* Cr₂MnS₄ (I4₁/amd), neutral Cr-on-Mn antisite (CrMn), 28-atom supercell, referenced to the pure elements: SCAN (remark: doubtful: it includes the strain energy of another functional's geometry) formation energy 0.67 eV